Computed values

Within HSE06-D3(BJ)//r2SCAN+rVV10, the etch step (*O)3Si(NH2) + HF(g) → (*O)3SiF + NH3(g) (HF replacing NH2, with a neighbouring group of the surface as the proton's relay) on α-cristobalite SiO2(101) with 4.9 NH2 per nm² (1.63 nm² cell) (remark: r2SCAN+rVV10 missed its lab check on barriers; the surface is metastable, as it has a lower form) is found to have an E_act (adsorbed reactants → TS) of 1.30 eV, a transition-state energy relative to the separated reactants of 0.64 eV and an E(TS) − E(adsorbed products) of 1.69 eV.